| Formula | Symmetry | System | Method | E_vac − EF [eV] |
|---|---|---|---|---|
| Lu2Pd2In | - | (100)-oriented film, ≈8-Å-thick layer with the outermost Lu substituted by Sc, indices in the ordered crystal's lattice basis | r2SCAN | 3.37 |
| beta-MoB(001) surface | Cmcm | slab thickness = 6.1 Å | WC | 4.35 |
| CoNiSi4 | R-3m | (11-20) surface, 5.7 Å film | PBE | 4.88 |
| ThSi2-type BaGe2 | I41/amd | (110) surface, 6.7 Å film | BLYP | 2.44 |